First-principles data

1. NiSb2 on 6H-SiC(000-1): r2SCAN meta-GGA interfacial energy σ 1.73 J m-2
2. rhombohedral CdCl₂(0001) with a hexagonal ZnS(0001)A [4H polytype] overlayer: r2SCAN+rVV10 separation work 0.22 J m-2, shortest interatomic distance across the interface 2.29 Å, potential step due to the interface dipole 0.19 eV
3. tetragonal InGaAs₂(112) [zincblende (110)] with a rhombohedral Pt₃Te₄(0001) overlayer: r2SCAN+rVV10 (remark: this method failed a lab check: work of separation) separation work 0.37 J m-2
4. crystalline VWC₂ on an a-ZrO₂ substrate, with 4.5 interfacial O atoms per nm²: r2SCAN meta-GGA (remark: a learned potential made the glass) work function of the separated electrode 5.387 eV
5. tetragonal Ga₂AsP(100) [zincblende (110)] on a rhombohedral RbNdS₂(101̄1) substrate: r2SCAN+rVV10 with HSE06 band edges (remark: 4f levels left out) valence band step from RbNdS₂ to Ga₂AsP 1.64 eV, conduction band step from RbNdS₂ to Ga₂AsP 0.33 eV
6. a-Ga₀.₆Y₀.₄O₀.₉₁N₀.₃₉/InGaAs₂ insulator-semiconductor interface: r2SCAN with hybrid band edges (remark: a learned potential made the glass; this method failed its lab check) electron barrier height 1.586 eV, hole barrier height 1.712 eV
7. Ge(001) contacted by YPb₃: r2SCAN meta-GGA interfacial energy σ 0.30 J m-2
8. I41/amd ZrSiO4(100) on I41/amd HfSiO4(100): r2SCAN+rVV10 with HSE06 band edges valence band step from HfSiO₄ to ZrSiO₄ -0.13 eV, conduction band step from HfSiO₄ to ZrSiO₄ -0.93 eV
9. cubic Rh(110) with a rhombohedral LiTaO₃(112̄0) overlayer: r2SCAN+rVV10 (remark: this method missed its lab check) out-of-plane static permittivity of the film's bulk crystal 37.6, bulk ε∞,zz of the film material (z along the film normal) 4.67
10. TiAl(101)/MgF₂(110): r2SCAN+rVV10 equilibrium interface separation deq 2.15 Å
11. hexagonal ScAl₃C₃(0001) on a monoclinic Ta₂O₅(100) substrate: r2SCAN+rVV10 with HSE06 band edges valence band step from Ta₂O₅ to ScAl₃C₃ 4.80 eV, conduction band step from Ta₂O₅ to ScAl₃C₃ 0.84 eV
12. Ni(001)/CaCO₃(101̄4): r2SCAN+rVV10 (remark: this method failed a lab check: a work of adhesion's change between two substrates) ideal work of separation (W_sep) 0.89 J m-2, interfacial work of adhesion (bounded above by 2γ of the metal) 0.89 J m-2, contact angle 134 deg
13. Y(0001)/YOF(0001): r2SCAN+rVV10 with HSE06 band edges electron injection barrier 1.42 eV
14. Rh(100)/1L WSe₂ junction: r2SCAN+rVV10 with HSE06 band edges (remark: this method failed a lab check: a barrier's change between two contacts, against spectra) electron injection barrier 0.951 eV, hole injection barrier 0.798 eV
15. In2Se3-oct/GeBi₂Te₄ vdW heterojunction: r2SCAN+rVV10 with HSE06 band edges (remark: unreliable, as it has next to no gap; this method failed a lab check: barrier for holes) valence band step from In₂Se₃-oct to GeBi₂Te₄ 1.398 eV
16. a-Y₀.₇Al₀.₃O₁.₅/GaN insulator-semiconductor interface: r2SCAN with hybrid band edges (remark: a learned potential made the glass) hole barrier height 1.152 eV
17. Tl(0001) on Ti-ended Ti2AlN(0001) (211 MAX structure): r2SCAN+rVV10 ideal work of separation (W_sep) 2.34 J m-2, interfacial work of adhesion (bounded above by 2γ of the metal) 0.94 J m-2, contact angle 0 deg, equilibrium interface separation deq 2.43 Å
18. Co(0001)/tetragonal zirconia-structured ZrO₂(001): r2SCAN+rVV10 equilibrium interface separation deq 1.60 Å
19. rhombohedral Ba₂NF(0001) on a tetragonal ZrSiO₄(100) substrate: r2SCAN+rVV10 with HSE06 band edges valence band step from ZrSiO₄ to Ba₂NF 4.65 eV, conduction band step from ZrSiO₄ to Ba₂NF 0.00 eV
20. MoB on Si(111): r2SCAN with HSE06 band edges (remark: this method failed its lab check) electron injection barrier 0.63 eV, hole injection barrier 0.49 eV
21. rhombohedral Ca₂Pt₃O₈(0001) on a rhombohedral MgPSe₃(0001) substrate: r2SCAN+rVV10 with HSE06 band edges valence band step from MgPSe₃ to Ca₂Pt₃O₈ 1.26 eV, conduction band step from MgPSe₃ to Ca₂Pt₃O₈ 1.22 eV
22. orthorhombic Bi₂Al₄O₉(010) on a tetragonal BiOF(001) substrate: r2SCAN+rVV10 with HSE06 band edges valence band step from BiOF to Bi₂Al₄O₉ 1.10 eV
23. a-Ta₀.₆P₀.₄O₂.₅/GaN insulator-semiconductor interface: r2SCAN with hybrid band edges (remark: a learned potential made the glass) hole barrier height 1.275 eV
24. Fm-3m YN(100) on R-3m BaGeF6(11-20): r2SCAN+rVV10 with HSE06 band edges valence band step from BaGeF₆ to YN 6.67 eV, conduction band step from BaGeF₆ to YN -0.82 eV
25. tetragonal HgCdTe₂(112) [zincblende (110)] on an orthorhombic GeS(001) substrate: r2SCAN+rVV10 with HSE06 band edges valence band step from GeS to HgCdTe₂ -0.09 eV, conduction band step from GeS to HgCdTe₂ -1.34 eV
26. P-4m2 AlGaAs2(112) [zincblende (110)] on Fd-3m Ge(110), fit 2: r2SCAN+rVV10 with dielectric-dependent hybrid r2SCAN band edges (remark: not checked against measurements) valence band step from Ge to AlGaAs₂ -0.97 eV, conduction band step from Ge to AlGaAs₂ 0.27 eV
27. NiAl(110)/TiSi-terminated Ti₅Si₃(101̄1): r2SCAN+rVV10 ideal work of separation (W_sep) 2.87 J m-2, interfacial work of adhesion (bounded above by 2γ of the metal) 2.87 J m-2, contact angle 64 deg, equilibrium interface separation deq 1.70 Å
28. tetragonal Ag₄SiO₄(111) on a triclinic HfZrO₄(101) [baddeleyite (-101)] substrate: r2SCAN+rVV10 with HSE06 band edges valence band step from HfZrO₄ to Ag₄SiO₄ 0.83 eV, conduction band step from HfZrO₄ to Ag₄SiO₄ -2.74 eV
29. gallium substituting for silicon at the Al(001)/Si(001) interface, 1.69×10¹⁴ per cm²: HSE06 hybrid DFT (remark: another sort of site lies lower; the contact is strongly strained; an idealized interface; the same calculation in r2SCAN failed its lab check) energy change on moving the impurity from the main interface site to a substitutional site in the silicon interior 0.88 eV, site energy when replacing a host atom in the third silicon atomic layer, with the main interface site taken as zero 0.53 eV, energy difference ΔE for Si-site substitution in the first Si atomic layer, measured from the main interface site 0.00 eV, energy difference ΔE for Al-site substitution in the first Al atomic layer, measured from the main interface site -0.33 eV
30. Cm AlGa3N4(010) [wurtzite (11-20)] on P63mc AlN(11-20): r2SCAN+rVV10 with HSE06 band edges valence band step from AlN to AlGa₃N₄ 0.60 eV, conduction band step from AlN to AlGa₃N₄ -1.31 eV
31. Pm-3m ScAl3(100) on Fm-3m MgS(100): r2SCAN+rVV10 (remark: this method failed a lab check: work of separation) separation work 0.59 J m-2
32. NiAl(110)/1L WSSe (Se side down) junction: r2SCAN+rVV10 with HSE06 band edges (remark: this method failed a lab check: a barrier's change between two contacts, against spectra) electron injection barrier 1.398 eV, hole injection barrier 0.532 eV